DFT results

| compound | case | theory | remark | result |
|---|---|---|---|---|
| an extra Ag atom in amorphous AlN | charge 0, mean over cells' lowest sites | PBEsol on r2SCAN geometries | not checked against measurements; a learned potential made the glass; the glass settled further in some cells; charge or spin leaves the guest in some cells | solution energy (against bulk Ag) 2.09 eV; solution energy (against a free Ag atom) -1.00 eV |
| OH-terminated α-cristobalite SiO₂(101) with 4.9 single Si-OH groups per nm² | band of the bend of OH bonded to Hf and Si (mixed with the Si-O stretch of OH bonded to Si; one mode per cell) at the reacting site before the step O-Hf(OMe)3* → O-HfH(OMe)2* + H2C=O (earlier: Hf(OMe)4 monomer binds at O-H and loses OMe as MeOH), 1.6 nm² supercell | r2SCAN+rVV10 | not checked against measurements | infrared intensity (per cell, field normal to the surface) 86 km/mol |